Computed values

Q: What does B3PW91 give for SnGe$_3$Se$_4$S$_4$ [P1] (remark: doubtful: it includes the strain energy of another functional's geometry)?
A: The alloy formation enthalpy from the Pc parent compounds GeSeS and SnSeS is -2.339 meV per atom.